Crystal & Space group & System & Functional & Result \\
\hline
Fe$_{2}$AsI & R3m, No. 160 & - & r2SCAN+rVV10 & net magnetization 1.37 Bohr magnetons per atom \\
Zr2TiCo3Cu6 & Fmmm & +1.6% biaxial strain in the (001) plane & r2SCAN meta-GGA & atomic volume 13.2 Å^3/atom \\
LiRu$_{3}$C & Pm$\bar{3}$m, No. 221 & - & SevenNet-l3i5 (machine-learned potential) & bulk modulus B 253 GPa \\
lithium aluminum selenide & I$\bar{4}$2d, No. 122 & - & GGA-PBEsol & theoretical density 3.448 g/cm^3; average nearest-neighbor distance 2.436 Å; lattice parameter along the a axis 5.880 Å; avg. NN distance at the Al site (4 neighbors) 2.399 Å \\